First-principles data

Rb3CuO2 (P21/c), electrons by HSE06 + spin-orbit coupling -> Seebeck coefficient (1e+21 cm⁻³ doping, 300 K) -21 μV K⁻¹
14H-SiC (P3m1), electrons by HSE06 + spin-orbit coupling -> Seebeck coefficient (1e+18 cm⁻³ doping, 300 K) -480 μV K⁻¹, Seebeck coefficient (1e+19 cm⁻³ doping, 300 K) -283 μV K⁻¹, Seebeck coefficient (1e+20 cm⁻³ doping, 300 K) -108 μV K⁻¹, Seebeck coefficient (1e+21 cm⁻³ doping, 300 K) -32 μV K⁻¹
Sb2Te5 (No. 12), free holes by HSE06 + spin-orbit coupling -> Seebeck coefficient (1e+21 cm⁻³ doping, 300 K) 26 μV K⁻¹
Ti2InC (No. 194), free holes by HSE06 + spin-orbit coupling -> Seebeck coefficient (1e+18 cm⁻³ doping, 300 K) 8 μV K⁻¹, Seebeck coefficient (1e+19 cm⁻³ doping, 300 K) 8 μV K⁻¹, Seebeck coefficient (1e+20 cm⁻³ doping, 300 K) 8 μV K⁻¹, Seebeck coefficient (1e+21 cm⁻³ doping, 300 K) 7 μV K⁻¹
Pd2Sb (No. 36), free carriers (electrons) by r2SCAN + spin-orbit coupling (remark: The undoped crystal's own electrons and holes change the coefficient by 10 μV/K or more up to 10²¹ per cm³ at 300 K, up to 10²¹ at 600 K and up to 10²¹ at 900 K, and the second set's often at heavier doping and lower temperature too. Those values, of which some even have their sign reversed, hang on the overlap, and on giving electrons and holes the same relaxation time. HSE06 gives these bands no gap) -> Seebeck coefficient (1e+18 cm⁻³ doping, 300 K) -1 μV K⁻¹, Seebeck coefficient (1e+19 cm⁻³ doping, 300 K) -1 μV K⁻¹, Seebeck coefficient (1e+20 cm⁻³ doping, 300 K) -1 μV K⁻¹, Seebeck coefficient (1e+21 cm⁻³ doping, 300 K) 1 μV K⁻¹
MgZn4Se5 (No. 156), free holes by r2SCAN + spin-orbit coupling -> Seebeck coefficient (1e+18 cm⁻³ doping, 300 K) 422 μV K⁻¹, Seebeck coefficient (1e+19 cm⁻³ doping, 300 K) 237 μV K⁻¹, Seebeck coefficient (1e+20 cm⁻³ doping, 300 K) 132 μV K⁻¹, Seebeck coefficient (1e+21 cm⁻³ doping, 300 K) 43 μV K⁻¹
BaInGeF (No. 129), free carriers (electrons) by HSE06 + spin-orbit coupling -> Seebeck coefficient (1e+18 cm⁻³ doping, 300 K) -3 μV K⁻¹, Seebeck coefficient (1e+19 cm⁻³ doping, 300 K) -3 μV K⁻¹
potassium sulfite (K2SO3) (No. 164), free carriers (electrons) by HSE06 + spin-orbit coupling -> Seebeck coefficient (1e+18 cm⁻³ doping, 300 K) -663 μV K⁻¹, Seebeck coefficient (1e+19 cm⁻³ doping, 300 K) -466 μV K⁻¹, Seebeck coefficient (1e+20 cm⁻³ doping, 300 K) -274 μV K⁻¹, Seebeck coefficient (1e+21 cm⁻³ doping, 300 K) -122 μV K⁻¹
SrCu2F8 (No. 97), free holes by HSE06 + spin-orbit coupling (remark: The holes are so heavy that they may hop rather than move in bands, which the calculation assumes) -> Seebeck coefficient (1e+18 cm⁻³ doping, 300 K) 762 μV K⁻¹, Seebeck coefficient (1e+19 cm⁻³ doping, 300 K) 563 μV K⁻¹, Seebeck coefficient (1e+20 cm⁻³ doping, 300 K) 366 μV K⁻¹, Seebeck coefficient (1e+21 cm⁻³ doping, 300 K) 183 μV K⁻¹
Rb2KInF6 (No. 87), free holes by HSE06 + spin-orbit coupling (remark: The holes are so heavy that they may hop rather than move in bands, which the calculation assumes) -> Seebeck coefficient (1e+18 cm⁻³ doping, 300 K) 830 μV K⁻¹, Seebeck coefficient (1e+19 cm⁻³ doping, 300 K) 632 μV K⁻¹, Seebeck coefficient (1e+20 cm⁻³ doping, 300 K) 433 μV K⁻¹, Seebeck coefficient (1e+21 cm⁻³ doping, 300 K) 233 μV K⁻¹
Ba2TeSe3 (No. 71), free holes by r2SCAN + spin-orbit coupling (remark: The undoped crystal's own electrons and holes change the coefficient by 10 μV/K or more up to 10²¹ per cm³ at 300 K, up to 10²¹ at 600 K and up to 10²¹ at 900 K, and the second set's often at heavier doping and lower temperature too. Those values, of which some even have their sign reversed, hang on the overlap, and on giving electrons and holes the same relaxation time. r2SCAN can close a real gap. HSE06 gives these bands no gap) -> Seebeck coefficient (1e+18 cm⁻³ doping, 300 K) -1 μV K⁻¹, Seebeck coefficient (1e+19 cm⁻³ doping, 300 K) -1 μV K⁻¹, Seebeck coefficient (1e+21 cm⁻³ doping, 300 K) -4 μV K⁻¹
MoGe2 (Pnma), electrons by r2SCAN + spin-orbit coupling (remark: The undoped crystal's own electrons and holes change the coefficient by 10 μV/K or more up to 10²⁰ per cm³ at 300 K, up to 10²⁰ at 600 K and up to 10²¹ at 900 K, and the second set's often at heavier doping and lower temperature too. Those values, of which some even have their sign reversed, hang on the overlap, and on giving electrons and holes the same relaxation time) -> Seebeck coefficient (1e+19 cm⁻³ doping, 300 K) 3 μV K⁻¹